DFT results

r²SCAN predicts that Rh₈Sr₇NaTe₈O₄₈ in C2 has a shear modulus of 40 GPa and an E of 106 GPa.

r²SCAN gives Zn₄CuRh₃ in I4/mmm a shear modulus of 73 GPa and an E of 192 GPa.

r²SCAN predicts that Al₂Sr₃O₆ in R3c has a shear modulus of 47 GPa and an E of 123 GPa.

r2SCAN+U+rVV10 predicts that ScNi₂SbO₆ in R3 has a shear modulus of 92 GPa and an E of 240 GPa.

r2SCAN+U predicts that Cu₆GdNaO₈ in Pm3̄ has a shear modulus of 56 GPa and an E of 151 GPa.

r²SCAN gives Mn12Fe17 in I-43m a shear modulus of 62 GPa and an E of 157 GPa.

r²SCAN predicts that Nb₇CrLi₂₄O₃₂ in Cm has a shear modulus of 63 GPa and an E of 156 GPa.

r2SCAN+rVV10 predicts that BiNaGeTe₃ in P3m1 has a shear modulus of 22 GPa and an E of 55 GPa.

r2SCAN+rVV10 gives PbNa₄O₄ in P1̄ a shear modulus of 23 GPa and an E of 59 GPa.

r²SCAN predicts that GaPd₂Gd in Pnma has a shear modulus of 34 GPa and an E of 94 GPa.

r²SCAN gives ZnLa₂O₂ in I4/mmm a shear modulus of 22 GPa and an E of 58 GPa.

r²SCAN predicts that In₃Co₂La₉ in P3̄m1 has a shear modulus of 21 GPa and an E of 54 GPa.

r²SCAN gives Ni₂Fe₃N in P4₁32 a shear modulus of 86 GPa and an E of 228 GPa.

r²SCAN predicts that Al₄Fe₈Er in I4/mmm has a shear modulus of 64 GPa and an E of 164 GPa.

r2SCAN+rVV10 gives Ag2HgSnTeSe3 in P1 a shear modulus of 11 GPa and an E of 30 GPa.

GGA-PBEsol gives Ti5Si3C in P63/mcm a shear modulus of 124 GPa and an E of 297 GPa.

r²SCAN predicts that Cd2Zn in Fm-3m has a shear modulus of 17 GPa and an E of 45 GPa.

r2SCAN+rVV10 gives Tm3N2 in P-3m1 a shear modulus of 66 GPa and an E of 167 GPa.

r²SCAN gives Ta₂HfC₃ in Immm a shear modulus of 225 GPa and an E of 542 GPa.

r²SCAN predicts that Ca₃GeSi₂O₉ in P1̄ has a shear modulus of 47 GPa and an E of 120 GPa.

r2SCAN+rVV10 predicts that Bi₂TeBr in R3̄m has a shear modulus of 13 GPa and an E of 32 GPa.

r2SCAN+rVV10 gives Sn5Te6 in R-3m a shear modulus of 12 GPa and an E of 34 GPa.

r²SCAN predicts that Pd4Au4In in I4/mmm has a shear modulus of 37 GPa and an E of 102 GPa.

r²SCAN predicts that Sc₅Se₂ in C2/c has a shear modulus of 26 GPa and an E of 69 GPa.